First-principles data

α-cristobalite SiO2(101) with 4.9 Si-CH3 per nm², Al atom (bonded to 3 Cl, and to O of the surface) of intact adsorbed AlCl3, coverage 0.61 per nm² | HSE06 ΔSCF on r2SCAN+rVV10 geometries (remark: its lab check passed, but had no case like this; its calibration, in a metal, may not carry over) | Al 2p3/2 binding energy (referenced to the vacuum level of the adsorbate-free surface, calibrated to one measured line) 80.18 eV
amorphous Al2O3 with a surface fluorine density of 7.2 nm⁻², surface Al atom (bonded to F and 4 O, and to O of the adsorbate; 1.8 Å below the adsorbate-free surface's top heavy atom) beside intact adsorbed CoCp(CO)2, at a coverage of 0.90/nm² | PBEsol ΔSCF on r2SCAN+rVV10 geometries (remark: its lab check passed, but had no case like this; one small patch, and a learned potential made the glass; the surface is metastable, as it has a lower form; its calibration, in a metal, may not carry over; a bond of the surface opens) | Al 2p3/2 binding energy (referenced to the vacuum level of the adsorbate-free surface, calibrated to one measured line) 81.46 eV
bare (110) face of RuAl, surface Al atom (bonded to 6 Ru and 3 Al, and to C and Ru of the adsorbate; level with the adsorbate-free surface's top heavy atom) beside intact adsorbed tricarbonyl(1,3-cyclohexadiene)ruthenium, at a coverage of 1.00/nm² | r2SCAN ΔSCF on r2SCAN+rVV10 geometries (remark: its lab check passed, but had no case like this; its calibration, in a metal, may not carry over) | Al 2p3/2 binding energy (referenced to the Fermi level, calibrated to one measured line) 72.05 eV
bare Al(111), surface Al atom (bonded to 6 Al, and to Cl of the adsorbate; 0.3 Å above the adsorbate-free surface's top heavy atom) beside intact adsorbed HfCl4, coverage 0.91 per nm² | RPBE ΔSCF on r2SCAN+rVV10 geometries (remark: its lab check passed, but had no case like this) | Al 2p3/2 binding energy (referenced to the Fermi level, calibrated to one measured line) 73.16 eV | binding energy offset of the aluminum 2p3/2 photoemission peak from the substrate's own peak 0.51 eV
bare AlN(10-10), surface Al atom (bonded to 3 N, and to C of the adsorbate; level with the adsorbate-free surface's top heavy atom; one of 2 alike) beside intact adsorbed RuCp2, coverage 1.08 per nm² | r2SCAN ΔSCF on r2SCAN+rVV10 geometries (remark: its lab check passed, but had no case like this; partly dissociated, with a bond stretched by over 18%; its calibration, in a metal, may not carry over) | Al 2p3/2 binding energy (referenced to the vacuum level of the adsorbate-free surface, calibrated to one measured line) 77.93 eV
bare NiSi(010), in the setting Pnma, whose b is the shortest axis, Al atom (in C4H10AlO; bonded to O and C, and to Ni and Si of the surface) of reacted AlMe2(OiPr) (split into C4H10AlO (on Ni and Si) and CH3 (on Si)), coverage 0.44 per nm² | PBEsol ΔSCF on r2SCAN+rVV10 geometries (remark: its lab check passed, but had no case like this; the thin slab distorts; the surface is metastable, as it has a lower form; its calibration, in a metal, may not carry over; other products may be lower) | Al 2p3/2 binding energy (referenced to the Fermi level, calibrated to one measured line) 72.87 eV
bare NiAl(110), surface Al atom (bonded to 6 Ni and 2 Al, and to Cl of the adsorbate; 0.2 Å above the adsorbate-free surface's top heavy atom) beside intact adsorbed AlMe2Cl, coverage 1.08 per nm² | PBEsol ΔSCF on r2SCAN+rVV10 geometries (remark: its lab check passed, but had no case like this; its calibration, in a metal, may not carry over) | Al 2p3/2 binding energy (referenced to the Fermi level, calibrated to one measured line) 72.90 eV
bare Si(100), with buckled dimers (p(2×2)), Al atom (bonded to C and 2 Cl, and to Si of the surface) of intact adsorbed AlMeCl2, coverage 0.85 per nm² | HSE06 ΔSCF on r2SCAN+rVV10 geometries (remark: its lab check passed, but had no case like this; its calibration, in a metal, may not carry over; at best metastable, as a reacted form is lower) | Al 2p3/2 binding energy (referenced to the vacuum level of the adsorbate-free surface, calibrated to one measured line) 79.35 eV